Simulation summary

* the gas-phase protolysis MoOCl4 + CH3OH → MoO(CH3O)Cl3 + HCl: transition-state theory with Eckart tunneling on PBE0-D3(BJ)//ωB97X-D3(BJ) (remark: the same calculation in ωB97M-V missed its lab check on rates) log10 of the rate constant in cm³ molecule⁻¹ s⁻¹ (100 °C, high-pressure limit) -14.7, log10 of the rate constant in cm³ molecule⁻¹ s⁻¹ (200 °C, high-pressure limit) -14.6, log10 of the rate constant in cm³ molecule⁻¹ s⁻¹ (300 °C, high-pressure limit) -14.5, log10 of the rate constant in cm³ molecule⁻¹ s⁻¹ (400 °C, high-pressure limit) -14.3
* InGaZnO$_{4}$ in the amorphous phase, Ga atom (bonded to 4 O; 3.40 Å from the defect) at an O vacancy (charge +2; the missing O was bonded to 1 In, 1 Ga and 1 Zn; nearest metals In at 1.7 Å, Zn at 2.1 Å, Zn at 3.0 Å, Ga at 3.1 Å and Ga at 3.4 Å): r²SCAN (remark: not checked against measurements; a learned potential made the glass; includes a lasting rearrangement of the glass; without the cell's charged background, about 0.2 eV higher per unit of positive charge; with the core hole its sign may differ) initial-state Ga 1s binding-energy shift (relative to its element's mean in the defect-free film) -0.40 eV, initial-state Ga 1s binding-energy shift (relative to the same atom without the defect) 0.07 eV
* bare molybdenum(110), reaction InMe3 → InCH3* + CH3* + CH3* (in which further bonds part too; InMe3 = trimethylindium), supercell area 1.12 nm², p$_{gas}$ = 10 Pa: transition-state theory on r2SCAN+rVV10 (remark: this method missed its lab check on sticking probabilities; an upper limit; no saddle was found) log10 of the reaction probability per collision (250 °C) 0.0
* gaseous Ca(OMe)2: PBE0-D3(BJ) dipole moment 0.78 D, HOMO energy -6.47 eV, theoretical HOMO-LUMO gap 5.21 eV, zero-point energy 212.4 kJ/mol, standard entropy at 298 K 372 J/(mol K), harmonic wavenumber of the strongest infrared band 1193 cm-1